RPBE run on Sr-Zn-Bi compound Sr3Zn2Bi4 (C2/m) (remark: +0.29 eV on another face) finished: ΔE_H (RPBE) = -0.15 eV
RPBE run on palladium telluride Pd5Te2 (C2/m), (20-1) slab finished: ΔE_H (RPBE) = -0.22 eV, ΔE_S (RPBE) = -0.603 eV, RPBE adsorption energy difference E_ads(H) − E_ads(S) = 0.38 eV
RPBE run on Y2Cu2Pb (Cmmm) finished: ΔE_H (RPBE) = -0.53 eV
RPBE run on Hf4BN2 (Cmcm), (130) slab finished: ΔE_H (RPBE) = -1.25 eV
RPBE run on Mn-Au compound MnAu4 (I4/m), (121) slab finished: ΔE_H (RPBE) = 0.14 eV
RPBE run on manganese nickel arsenide MnNiAs (Pnma), (210) slab finished: ΔE_H (RPBE) = -0.42 eV, ΔE_O (RPBE) = 0.48 eV, RPBE adsorption energy difference E_ads(H) − E_ads(O) = -0.91 eV
RPBE run on niobium molybdenum tin silicide Nb4MoSn2Si (I4/mcm), (100) slab, slab: large finished: ΔE_H (RPBE) = -0.85 eV
RPBE run on BaRh12Si6 (R-3m), (10-11) surface finished: ΔE_H (RPBE) = -0.37 eV, ΔE_ads(CO) at the RPBE level = -1.838 eV, DFT-RPBE adsorption energy of atomic hydrogen minus that of CO = 1.47 eV
RPBE run on Pa-Tc-Al compound PaTc2Al (Fm-3m), (110) slab finished: ΔE_H (RPBE) = -0.56 eV, ΔE_S (RPBE) = -2.18 eV, RPBE adsorption energy difference E_ads(H) − E_ads(S) = 1.62 eV
RPBE run on PrCuGe (P63/mmc), (10-12) surface finished: ΔE_H (RPBE) = -0.73 eV, ΔE_S (RPBE) = -2.31 eV, RPBE adsorption energy difference E_ads(H) − E_ads(S) = 1.58 eV
RPBE run on nickel platinum silicide Ni2PtSi (P4/mbm), (201) slab finished: ΔE_H (RPBE) = -0.45 eV, ΔE_S (RPBE) = -1.222 eV, RPBE adsorption energy difference E_ads(H) − E_ads(S) = 0.78 eV
RPBE run on wurtzite zinc monosulfide (P6_3mc), (11-20) slab finished: ΔE_H (RPBE) = 1.86 eV
RPBE run on Cs-Au-Zn compound Cs2AuZn (R3m), (0001) slab finished: ΔE_H (RPBE) = 0.111 eV, ΔE_ads(CO) at the RPBE level = -0.20 eV, DFT-RPBE adsorption energy of atomic hydrogen minus that of CO = 0.31 eV
RPBE run on manganese germanide Mn11Ge8 (Pnma), (100) slab finished: ΔE_H (RPBE) = -0.65 eV
RPBE run on Mn-Co-Al compound MnCo3Al2 (P4/mmm), (110) slab finished: ΔE_H (RPBE) = -0.61 eV, ΔE_ads(N2) at the RPBE level = -0.06 eV, DFT-RPBE adsorption energy of atomic hydrogen minus that of N2 = -0.55 eV
RPBE run on 1T-RhTe2 (P-3m1), (10-10) surface, slab: large finished: ΔE_H (RPBE) = 0.15 eV, ΔE_N (RPBE) = 2.38 eV, RPBE adsorption energy difference E_ads(H) − E_ads(N) = -2.227 eV